First-principles data

| crystal | symmetry | method | remark | result |
|---|---|---|---|---|
| CuZn₇Ta₁₆O₄₈ | C2/m | r2SCANh | the magnetic order is undecided | largest atomic moment 0.77 μB; magnetisation 0.01 T |
| Na2MgO2 | Immm | DFT (r2SCAN) | - | bulk modulus 64 GPa |